PBEsol+DMFT gives vanadium diphosphide (VP2) in C2/m a largest lasting magnetic moment of any d shell in the paramagnetic regime of 0.000 μ_B, an instantaneous d-shell moment (maximum over sites) of 1.788 μ_B and a quasiparticle mass enhancement factor m*/m_b of 1.156.
PBEsol+DMFT gives La2LuNi2 in Cmmm a largest lasting magnetic moment of any d shell in the paramagnetic regime of 0.039 μ_B, an instantaneous d-shell moment (maximum over sites) of 1.000 μ_B and a quasiparticle mass enhancement factor m*/m_b of 1.088.
PBEsol+DMFT predicts that PtPdTe3S in P3m1 has a largest lasting magnetic moment of any d shell in the paramagnetic regime of 0.056 μ_B, an instantaneous d-shell moment (maximum over sites) of 0.891 μ_B and a quasiparticle mass enhancement factor m*/m_b of 1.025.
PBEsol+DMFT predicts that AsNiSc2 in Amm2 ((001) biaxial strain, ε = -1%) has a largest lasting magnetic moment of any d shell in the paramagnetic regime of 0.049 μ_B, an instantaneous d-shell moment (maximum over sites) of 1.018 μ_B and a quasiparticle mass enhancement factor m*/m_b of 1.069.
PBEsol+DMFT predicts that BaRu2Sn2 in I4/mmm has a largest lasting magnetic moment of any d shell in the paramagnetic regime of 0.098 μ_B, an instantaneous d-shell moment (maximum over sites) of 1.453 μ_B and a quasiparticle mass enhancement factor m*/m_b of 1.165.
PBEsol+DMFT predicts that AlV in Cmmm has a largest lasting magnetic moment of any d shell in the paramagnetic regime of 0.270 μ_B, an instantaneous d-shell moment (maximum over sites) of 1.875 μ_B and a quasiparticle mass enhancement factor m*/m_b of 1.326.
PBEsol+DMFT gives Cu3Ru2 in I4/mmm a largest lasting magnetic moment of any d shell in the paramagnetic regime of 0.280 μ_B, an instantaneous d-shell moment (maximum over sites) of 1.567 μ_B and a quasiparticle mass enhancement factor m*/m_b of 1.267.
PBEsol+DMFT gives TeTi3 in Pm-3n a largest lasting magnetic moment of any d shell in the paramagnetic regime of 0.278 μ_B, an instantaneous d-shell moment (maximum over sites) of 1.700 μ_B and a quasiparticle mass enhancement factor m*/m_b of 1.272.